## one Mn atom adsorbed on the Pt(111) slab with an applied equibiaxial tensile strain of 3%
DFT-PBEsol results
distance to the nearest Pt atom (at its lowest site): 2.46 Å
height above the clean surface's outermost atom (at its lowest site): 1.69 Å
Bader charge (at its lowest site): 0.81 e
magnitude of its Hirshfeld spin moment (at its lowest site): 4.23 μB
energy in the hcp hollow less that in the fcc hollow: -0.033 eV